NH2 adsorbed on Mo(321) precovered with 1.2 C6H6 per nm², 1.67 nm² cell | rev-vdW-DF2 (remark: this method missed its lab check on clean surfaces) | ΔE_form (ref. NH₃(g) and H₂(g)) -1.69 eV
[WO₂(C₂O₄)(OH)₂]2- + C₂H₂O₄ = [WO₂(C₂HO₄)(C₂O₄)(OH)]2- + H₂O (aqueous), ligand, in any protonation state: oxalate | r2SCAN-D4/SMD//B3LYP-D4 with 12 explicit outer waters (remark: not checked against measurements, and ωB97M-V/SMD's mean absolute error on binding constants is 2.5 log units) | log10(Keq) at T = 25 °C -1.2
(0001)-oriented α-Al₂O₃ with a hydroxylated surface (15.3 bridging OH sites/nm²), band of the bend of CH bonded to two C and Ru (mixed with the C-C stretch of CH2 bonded to two C; the 7th highest in wavenumber of 7 such; 3 modes per cell) at the reacting site after the step Ru(chd)(CO)3 → Ru(chd)(CO)2* + CO (chd = 1,3-cyclohexadiene), cell area 1.4 nm² | PBEsol (remark: such values missed their lab check in r2SCAN+rVV10; the product may have lower forms) | harmonic band position averaged over modes with intensities as weights 845 cm⁻¹
gas-phase ion-pair dissociation e⁻ + LaCl₃(CO) → LaCl₂(CO)⁺ + Cl⁻ + e⁻ | r2SCAN-D4//ωB97X-D3(BJ) (remark: not checked against measurements) | thermochemical onset at 0 K 7.58 eV
RuSi (Pm3̄m, No. 221), manganese diffusing by the vacancy mechanism, Si-site substitutional–vacancy pair, vacancy also on the Si site | r²SCAN (remark: not checked against measurements; may not be converged with the cell's size) | Eb(solute–vacancy), with Eb > 0 for attraction -0.18 eV
Os (P63/mmc), free-standing 0.65 nm thick (0001) film, 3 atomic layers, with 7.7 O atoms/nm² adsorbed in an ordered layer on the top face, 300 K, current along [1-100] | PBEsol on rescaled r2SCAN geometries (remark: not checked against measurements) | ballistic conductance per unit width at E − EF = -0.2 eV 9.63 G₀/nm | ballistic conductance per unit width at E − EF = -0.1 eV 9.33 G₀/nm | ballistic conductance per unit width at E − EF = +0.1 eV 9.27 G₀/nm | ballistic conductance per unit width at E − EF = +0.2 eV 8.69 G₀/nm
Ge(001)-(2×1):H surface, apart from the reacting sites, reaction SnH2* → Sn* + H2(g) (elimination from an adsorbed fragment; the group's H leaves with one of its own H atoms) bridging neighbouring atoms of two dimers in one row (Ge and Ge), 2.56 nm² surface cell | rev-vdW-DF2//r2SCAN+rVV10 (remark: not checked against measurements) | ΔE to the non-interacting products (reaction energy) -0.18 eV | E_rxn, adsorbed final state, no desorption 0.16 eV
amorphous Ga-Zn-O with Ga:Zn = 1:5, O atom (bonded to 1 Ga and 2 Zn at 1.86 to 1.95 Å), defect-free quenched configuration #6 | r²SCAN (remark: such values missed their lab check; a learned potential made the glass) | ¹⁷O quadrupole coupling C_Q (eQV_zz/h) 4.49 MHz | η (EFG) 0.63
bixbyite In₂O₃, Ca_In defect, In site with C2 symmetry, charge state +1 | r²SCAN | Ca off-centering distance d_off 0.21 Å
non-crystalline SnO₂, one H2 molecule, lowest-energy interstitial site of one cell, centre 1.55 Å from the nearest pristine host atom, shortest contact with the host H···O 2.14 Å | PBE0-D3(BJ) on r2SCAN+rVV10 geometries (remark: not checked against measurements; a learned potential made the glass; bonds of the glass change; for the intact gas, which may also react with the glass) | E_sol (vs. free gas, < 0 if bound) 0.06 eV
4H-SiC (P6₃mc, No. 186), Cl_C–Hᵢ pair, quasi-cubic C site, spin moment 0 μB in charge state +2 and 1 μB in charge state +1 | HISS (remark: from an extrapolated curve; such barriers missed their lab check, and real ones can be far lower) | classical barrier for hole capture at charge state +1 (configuration-coordinate diagram) 1.66 eV
monoclinic HfO₂ (P2₁/c, No. 14), Lu_Hf–Ta_Hf pair, charge +1, spin 1/2, about C1 symmetry, nucleus: O with 3 Hf at 2.06 to 2.16 Å, 2.65 Å from the atom with the most spin | PBEsol on HSE06 geometries | isotropic part of the ¹⁷O hyperfine tensor -6.99 MHz | ¹⁷O anisotropic hfi parameter (A∥ − a)/2 -14.0 MHz | Voronoi atomic spin population ρ 0.090 electrons
O interstitial near the amorphous Al₂O₃/amorphous In₃GaZn₂O₈ interface, 5.6 Å deep in the a-Al₂O₃ layer measured from interface 1, with bonds to 1 Al and 1 O when charged 0, and to 3 Al when charged -2 | r²SCAN (remark: one site in one model; shallow levels aren't counted; the defect moves or rebonds away from this site; its depth differs with its charge) | energetically favored charge state with the Fermi level at the top of the valence band of amorphous In₃GaZn₂O₈ 0.00 e | q at EF = E_CBM of amorphous In₃GaZn₂O₈ -2 e
gas-phase dissociative ionization e⁻ + Y(NEtMe)2(OH) → Y(NEtMe)2⁺ (rearranged) + OH + 2 e⁻ | PBE0-D3(BJ)//ωB97X-D3(BJ) (remark: not checked against measurements) | thermochemical onset at 0 K 10.05 eV
Ru(dmpd)2* → Ru(CH₃C(CH₂)CHC(CH₂)CH₂)(dmpd)* + H* on Ru(101̄5) with 5.9 CO nm⁻² preadsorbed, 1.69 nm² cell, dmpd: 2,4-dimethylpentadienyl | rev-vdW-DF2 (remark: this method missed its lab check on clean surfaces' barriers; any barrier to entering the layer is left out) | apparent activation barrier, referenced to the gas-phase reactant -3.20 eV
CH₂CC adsorbed on CoSi₂(110) exposing both Co and Si atoms | rev-vdW-DF2 | q_Bader(ads) -1.48 e | ΔWF on adsorption, 1.21 nm² per adsorbate -0.21 eV | highest harmonic wavenumber of the adsorbate 3009 cm⁻¹
an N dangling bond (backed by two Si) near the interface of Si3N4 on Si(001), 3.0 Å into the amorphous Si3N4 from interface 1, total charge 0, reaction: N-H + H′2 → N-H′ + HH′ | r2SCAN+rVV10 + transition-state theory with a kT/h prefactor (remark: one path at one site in one model; the products have a lower arrangement; not checked against measurements) | log10(k_rev/s⁻¹) with zero-point energy correction at 125 °C -6.6 | log10(k_rev/s⁻¹) with zero-point energy correction at 400 °C 1.6
amorphous In-Zn-O with In:Zn = 2:1, O atom (bonded to 3 In and 1 Zn at 2.00 to 2.32 Å), defect-free quenched configuration #7 | r²SCAN (remark: such values missed their lab check; a learned potential made the glass) | ¹⁷O quadrupole coupling C_Q (eQV_zz/h) -3.02 MHz | η (EFG) 0.82
zinc-blende GaAs (F-43m), Mn on Ga's site, charge 0, spin 2, about C3v symmetry, nucleus: Ga with 4 As at 2.45 to 2.46 Å, 4.0 Å from the atom with the most spin, mean of 3 alike | PBEsol on HSE06 geometries | Voronoi atomic spin population ρ 0.006 electrons
InGaZnO₄ (amorphous, quench rate = 3 K/ps), O atom (bonded to 2 In and 1 Ga; 3.29 Å from the defect) at interstitial H (charge +1; as a hydroxyl; nearest metals Ga at 2.2 Å, Zn at 2.4 Å, Zn at 2.4 Å, Zn at 2.5 Å and In at 2.7 Å) | LAK on r2SCAN geometries (remark: such values missed their lab check; a learned potential made the glass) | ¹⁷O quadrupole coupling C_Q (eQV_zz/h) 2.79 MHz
amorphous indium gallium zinc oxide with an atomic ratio of In:Ga:Zn = 1:2:1, O atom (bonded to 1 In, 2 Ga and 1 Zn at 1.89 to 2.16 Å), defect-free quenched configuration #6 | r²SCAN (remark: such values missed their lab check; a learned potential made the glass) | ¹⁷O quadrupole coupling C_Q (eQV_zz/h) -2.66 MHz | η (EFG) 0.80
monoclinic ZrO₂ (P2₁/c, No. 14), C_O–N_O pair, charge 0, spin 1/2, on the O site with 4 Zr at a mean 2.21 Å and the O site with 3 Zr at a mean 2.09 Å, about C1 symmetry, nucleus: O with 4 Zr at 2.12 to 2.28 Å, 3.4 Å from the atom with the most spin | DD-PBE0 on HSE06 geometries (remark: this charge is never the stable one) | isotropic part of the ¹⁷O hyperfine tensor -8.08 MHz | ¹⁷O anisotropic hfi parameter (A∥ − a)/2 -2.24 MHz | ¹⁷O quadrupolar coupling constant CQ -1.02 MHz | Voronoi atomic spin population ρ 0.017 electrons
gas-phase ion-pair formation e⁻ + P(NMe2) → P⁻ + NMe2⁺ (rearranged) + e⁻ | ωB97M-V//ωB97X-D3(BJ) (remark: not checked against measurements) | thermochemical onset at 0 K 7.98 eV
Si2N2O, recoiling N atom, sinoite structure, axes c < b < a, bonded to 3 Si, 200-atom cell at 0 K, kicked along [-0.82 0.89 1], 38° from pointing at a bonded neighbour, on a line that passes 1.0 Å from the O atom 2.5 Å ahead, one trajectory after a recoil of 20.6 eV | r²SCAN (remark: not checked against measurements) | maximum potential energy along the trajectory relative to the perfect crystal 17.19 eV
dissociation of adsorbed Al(CH₃CH(CH₂)CH₃) into adsorbed Al and adsorbed CH₃CH(CH₂)CH₃ on Al/Ru-terminated RuAl(110) | rev-vdW-DF2 | length of the breaking Al-C bond in the transition state 2.51 Å | magnitude of the TS imaginary frequency with the slab atoms held fixed 167 cm⁻¹ | net Bader charge of the adsorbate at the transition state 0.74 e | ZPE difference between transition state and initial state -0.07 eV
Ni(111) (clean surface), ordered monolayer of the alkyne C20H38 (R-C≡CH → RCC* + ½ H2, R = octadecyl), 3.85 molecules/nm², 1 per cell | optB88-vdW on rev-vdW-DF2 geometries (remark: not checked against measurements) | average reaction energy per adsorbate (uncoated surface and gas as reference, negative = favourable) -3.81 eV
vapor-phase ligand metathesis of SiF₃CH₂CH₃ with Zn(C₂H₅)₂ giving SiF₂(CH₂CH₃)₂ and Zn(C₂H₅)F | ωB97M-V//ωB97X-D3(BJ) | Eckart transmission coefficient for the highest-energy transition state at 100 °C 1 | Eckart transmission coefficient for the highest-energy transition state at 200 °C 1 | Eckart transmission coefficient for the highest-energy transition state at 300 °C 1 | Eckart transmission coefficient for the highest-energy transition state at 400 °C 1
wurtzite GaN (P63mc), B on Ga's site next to interstitial Be, charge +1, spin 1/2, about Cs symmetry, nucleus: Ga with 4 N at 1.94 to 2.04 Å, 3.29 Å from the atom with the most spin | r2SCAN on HSE06 geometries (remark: this charge is never the stable one) | CQ(⁶⁹Ga) -13.9 MHz | Voronoi atomic spin population ρ 0.036 electrons
SiBr3Cl adsorbed on Sc/Si-terminated ScSi(010) (axes c < a < b) | optB88-vdW//rev-vdW-DF2 (remark: the same calculation in rev-vdW-DF2 missed its lab check) | adsorption energy, with more negative values meaning stronger binding -3.43 eV | formation energy relative to HCl(g), SiH₄(g), HBr(g) and H₂(g) -6.55 eV
amorphous In-Ga-Zn oxide (In:Ga:Zn = 1:3:2), O atom (bonded to 1 In and 2 Ga; 2.96 Å from the defect) at an O vacancy holding one H (charge -1; as H on metal; the missing O was bonded to 2 Ga and 1 Zn; nearest metals Ga at 1.6 Å, Zn at 1.7 Å, Ga at 1.9 Å, Ga at 2.9 Å and Zn at 3.4 Å) | HSE06 on r2SCAN geometries (remark: such values missed their lab check; a learned potential made the glass; it may ionize in a larger cell; metals trap two of the electrons, and in HSE06 such forms are almost never as stable as charge +1) | ¹⁷O quadrupole coupling C_Q (eQV_zz/h) 4.84 MHz
AlH₂ on the Al-terminated (101̄1) surface of Ni₂Al₃ | rev-vdW-DF2 (remark: this method missed its lab check) | E_form (ref. Al(s), H₂(g)) -0.55 eV
surface reaction Si₂H₆_ad → SiH₃SiH₂_ad + H_ad on Si-terminated MoSi₂(112) (tetragonal phase) in the presence of 6.5 coadsorbed Br per nm², surface cell area 1.24 nm² | harmonic transition-state theory on RPBE//rev-vdW-DF2 (remark: the layer has a lower arrangement that the search missed; the surface itself rearranges) | log10 of the reactive uptake coefficient at 300 °C, excluding site blocking by the layer -23.0